First-principles data

Q: What does GGA-PBE give for a sheet of Sb₂STe₂ (-1.2% biaxial strain in its plane)?
A: The effective mass of electrons is 0.14 m_e.

Q: What does PET-MAD-S 1.6 (machine-learned potential) give for Ga5AlN4P2 (space group P3m1) (-1.5% biaxial strain in the (0001) plane)?
A: The total energy per atom referenced to zero strain is 5.008 meV per atom and the mean in-plane stress (negative in compression) is -3.956 GPa.

Q: What does PET-MAD-S 1.6 (machine-learned potential) give for hafnium molybdenum cobalt silicide (HfMoCo₂Si₂) (space group Pmc2₁) (-1.5% biaxial strain in the (001) plane)?
A: The average volume per atom is 13.0 Å³/atom.

Q: What does r²SCAN give for SnSi11 (space group C222) (-0.8% biaxial strain in the (001) plane)?
A: The average volume per atom is 16.1 Å³/atom.

Task: estimate the LDA result for GeTe (space group F-43m) (remark: doubtful: it includes the strain energy of another functional's geometry).
Answer: energy relative to the rock-salt phase 337.1 meV per atom

Q: What does rev-vdW-DF2 give for MgSnO2 (space group Amm2)?
A: The calculated bandgap is 0.57 eV.

Q: What does optB88-vdW give for TaHfSi₃Ge (space group Cm)?
A: The electronic density of states near the Fermi level (within about 0.4 eV) is 0.398 states/eV per atom.

Task: estimate the GGA-PBE result for the La-Ni-In compound La₂Ni₂In (space group Pbam).
Answer: average volume per atom 23.0 Å³/atom